compound	symmetry	theory	zz component of the Ni electric-field-gradient tensor in its principal axis system [×10²¹ V/m²]	quadrupole asymmetry parameter for nickel	modulus of the nickel nuclear quadrupole coupling e²Qq/h [MHz]	position of the highest-frequency peak in the nickel NQR spectrum [MHz]	zz component of the Ag electric-field-gradient tensor in its principal axis system [×10²¹ V/m²]	quadrupole asymmetry parameter for silver
AgNiSb6	C2/m	r²SCAN+rVV10	-0.73	0.32	2.84	1.45	2.42	0.25